| Crystal | Case | Theory | Remark | Calculated undoped band-gap energy E_g0 [eV] | Calculated E_LUMO − E_HOMO of the doped cell over the sampled k-points [eV] |
|---|---|---|---|---|---|
| heavily titanium-doped silicon (Fd-3m, 3.12% of sites substituted, 1.5×10²¹ cm⁻³) | periodic dopants in the neutral charge state, lattice vectors of the r2SCAN-relaxed undoped host, spin-orbit effects omitted | LAK on r2SCAN geometries | not checked against measurements | 1.137 | 0.985 |
| GaN (P63mc) at a doping level of 1.2×10²¹ cm⁻³ (2.78% substitution of Ga by Al) | periodic dopants in the neutral charge state, lattice vectors of the r2SCAN-relaxed undoped host, spin-orbit effects omitted | TASK on r2SCAN geometries | not checked against measurements | 2.987 | 3.037 |